| Crystal | Space group | System | Functional | Remark | Change in relaxed ideal work of fracture per Ru atom (energy at the new surface minus that in the bulk, negative if embrittling) [eV] | Relative change in relaxed work of separation with respect to the pure crystal [%] | Relaxed work of separation W_sep (both surfaces combined) [J/m2] |
|---|---|---|---|---|---|---|---|
| MoSi2 | I4/mmm | cleavage through a sheet of Ru on Mo sites in the (001) plane, C11b structure, 2.44 Ru per nm² or 1 per 4 primitive cells of the plane, neutral cell, cut between atomic planes 1.33 Å apart, with Si outermost on both sides | DFT (r2SCAN) | not checked against measurements | -0.79 | -6.2 | 4.62 |